First-principles data

Crystal; Case; Method; Remark; Mean bond length in cation layer 7 (counted from the polarization's positive face) [Å]; Mean bond length in cation layer 8 (counted from the polarization's positive face) [Å]
substrate-free Hf0.5Zr0.5O2 film with a thickness of 8 cation layers, cut parallel to the (011) plane of the polar Pca21 crystal; polar axis c, Hf and Zr in alternate planes, with 1 × (O replaced by N on the positive face and H⁺ added on the negative face) per 37 Å² cell; r2SCAN+rVV10; not checked against measurements; 2.146; 2.087